Calculated properties

Within r2SCAN meta-GGA, a F atom occupying an O lattice site neighboring an Al atom occupying a Ge lattice site in alpha-quartz germanium dioxide (net charge 0 e) is found to have a Bader charge of Ge (mean over 2 atoms 3.5 Å from the defect's centre) of 2.51 e, a Bader charge of O (one atom 3.6 Å from the defect's centre) of -1.26 e, a Bader charge of O (one atom 3.7 Å from the defect's centre) of -1.24 e, a Bader charge of O (one atom 3.8 Å from the defect's centre) of -1.26 e and a Bader charge of O (one atom 4.1 Å from the defect's centre) of -1.26 e. Within transition-state theory on r²SCAN+rVV10, a lone Au ad-atom on Os(0001) (remark: this method missed its lab check on barriers) is found to have a rate per path of hopping in the easiest direction (25 °C) of 6.7e+09 s⁻¹ and a rate per path of hopping in the easiest direction (100 °C) of 1.9e+10 s⁻¹. Within GGA-PBEsol, a 2-atom In cluster on α-cristobalite SiO2(101) with 2.4 OSiMe3 and 2.4 OH per nm² (unreacted with the surface) (remark: the same calculation in r2SCAN+rVV10 missed its lab check; may include a change of the surface itself; an atom lies within the surface; the flat form isn't level) is found to have an energy of the heaped or upright form less the flat-lying form of -0.01 eV. the gas-phase dissociation NbF4(OtBu)⁺ (in loosely held pieces) → NbF4⁺ + OtBu was studied in ωB97M-V//ωB97X-D3(BJ) (remark: not checked against measurements), where its dissociation energy at 0 K equals 2.72 eV. Within RPBE-D3//r²SCAN+rVV10, C2H4 on the Si(100)-(2×1):F surface, one F on every dimer atom (molecularly adsorbed at 0.85 per nm²) (remark: not checked against measurements; at best metastable, as a reacted form is lower in r2SCAN+rVV10) is found to have an adsorption energy (negative if bound) of -0.16 eV. the aqueous cleavage of the Si-N bond of SiF3-N(SiH3)2 (a cluster model of silicon nitride) by H3PO4 with H3O⁺ (3 further explicit waters, etchant at 1 mol/L, its parts already together, associative path) was studied in ωB97M-V/SMD//B3LYP-D4 (remark: this method missed its lab check; ωB97M-V's Si-N barriers are far below those from measured etch rates), where its gas-phase electronic part of the Gibbs energy barrier at 25 °C equals -0.6 kJ/mol, its continuum solvation part of the Gibbs energy barrier at 25 °C equals -24.0 kJ/mol, its zero-point part of the Gibbs energy barrier at 25 °C equals 5.3 kJ/mol and its thermal enthalpy part of the Gibbs energy barrier at 25 °C equals -2.4 kJ/mol. the gas-phase protolysis RhCl(CO)2 + PH3 → Rh(PH2)(CO)2 + HCl was studied in CCSD(T)//ωB97X-D3(BJ) (remark: the same calculation in ωB97M-V missed its lab check on transition metals' reaction enthalpies), where its reaction enthalpy at 298 K equals 37.6 kJ/mol. Cleavage through a sheet of S on Cu sites in the (111) plane of copper (space group Fm-3m) (sulfur sheet concentration 6.03/nm², equivalent to 1 in every 3 primitive planar cells, neutral supercell, split at an interlayer distance of 2.06 Å) was studied in PBEsol on rescaled r²SCAN geometries (remark: the same calculation in r2SCAN missed its lab check), where its change in the relaxed work of separation per S atom (its segregation energy from the crystal to the new surface, negative if it embrittles) equals -1.34 eV and its relative change in the relaxed work of separation (from the pure crystal's) equals -39.5 %. Within a mean-field microkinetic model on optB88-vdW//rev-vdW-DF2 (worse than guessing on published processes), thermal ALD of CoSi on the cobalt/silicon-terminated (100) face of CoSi with Co(acac)3 in the first half-cycle and SiH3N(CH3)2 in the second (doses: 10 Pa for 2 s then 100 Pa for 10 s, with 5 s purges, acac: acetylacetonate) (remark: this model missed its lab check; the model has no sink for the precursor's carbon, so any that stays limits growth; no growth of CoSi, with solid C favoured; that may be false, as this functional puts deposition too far uphill) is found to have a net Co growth per cycle (400 °C) of 0.00 atoms/nm². gaseous SeH(OEt) (name: ethoxohydridoselenium) was studied in binary-encounter-Bethe (BEB) theory on G0W0 levels//ωB97X-D3(BJ) (remark: not checked against measurements), where its total electron-impact ionization cross section at 70 eV equals 12.2 Å², its total electron-impact ionization cross section at 100 eV equals 11.8 Å², its total electron-impact ionization cross section at 200 eV equals 9.28 Å², its total electron-impact ionization cross section at 500 eV equals 5.41 Å² and its total electron-impact ionization cross section at 1000 eV equals 3.27 Å². the reaction HfCl4* + SiH3* → HfCl3* + SiH3Cl* on Si-terminated HfSi(210) (axes b < c < a) was studied in optB88-vdW//rev-vdW-DF2 (remark: this method puts whole depositions too far uphill), where its reaction energy (each species adsorbed separately) equals 0.53 eV. Within r2SCAN meta-GGA, an O atom (bonded to 4 Zn; 2.85 Å from the defect) at an O vacancy holding one H (charge -1; as H on metal; the missing O was bonded to 1 Ga and 2 Zn; nearest metals Ga at 1.5 Å, Zn at 1.5 Å, Zn at 1.9 Å, Zn at 3.1 Å and Zn at 3.2 Å) in amorphous Ga-Zn oxide (Ga:Zn = 1:5) (remark: such values missed their lab check; a learned potential made the glass; it may ionize in a larger cell; metals trap two of the electrons, and in HSE06 such forms are almost never as stable as charge +1) is found to have a quadrupole coupling C_Q of ¹⁷O of 4.80 MHz and a field-gradient asymmetry η of 0.47. Within HSE06 on r²SCAN geometries, an O atom (bonded to 2 In and 2 Zn; to 3 In and 1 Zn without the defect; 1.80 Å from the defect) at an O vacancy (charge 0; the missing O was bonded to 1 In and 3 Zn; nearest metals Zn at 1.9 Å, In at 2.2 Å, Zn at 2.3 Å, Zn at 2.3 Å and In at 3.3 Å) in amorphous indium zinc oxide with an atomic In:Zn ratio of 2:1 (remark: such values missed their lab check; a learned potential made the glass; includes a lasting rearrangement of the glass) is found to have a quadrupole coupling C_Q of ¹⁷O of -1.77 MHz. Within LAK on r²SCAN geometries, Mg-doped Si (Fd-3m, 7.7×10²⁰ cm⁻³, 1.56 at.% substitutional Mg) (periodic charge-neutral doping, pristine r2SCAN lattice constants, SOC not included) (remark: not checked against measurements; its carriers are neither clearly free nor bound) is found to have a magnetic moment per dopant of 1.96 μB, a magnetic moment on Mg of 0.06 μB and a magnetic moment on Mg's neighbors of 0.42 μB. A C atom (in a molecule with no bond to the surface; bonded to H, 2 C and Hf; one of 10 alike) of intact adsorbed HfCp2Me2 on amorphous Al2O3 with a surface OH density of 7.2 nm⁻² (at a coverage of 0.90/nm²) was studied in r²SCAN+rVV10 (remark: one small patch, and a learned potential made the glass; the surface is metastable, as it has a lower form), where its bond length C-H equals 1.08 Å, its shortest bond length C-C equals 1.41 Å, its longest bond length C-C equals 1.42 Å, its bond length C-Hf equals 2.49 Å and its height above the adsorbate-free surface's top heavy atom equals 0.7 Å. Within DD-PBE0 on HSE06 geometries, Mo on Al's site in wurtzite AlN (space group P63mc) (charge +1, spin 1, about C3v symmetry, nucleus: N with 3 Al at 1.90 to 1.92 Å and 1 Mo at 1.96 Å, 1.96 Å from the atom with the most spin, mean of 3 alike) is found to have an isotropic ¹⁴N hyperfine coupling a of -1.84 MHz, an axial ¹⁴N hyperfine coupling b (A∥ = a + 2b) of 1.31 MHz, a quadrupole coupling eQVzz/h of ¹⁴N of -0.48 MHz and a net spin on the atom (in its Voronoi cell) of 0.070 electrons.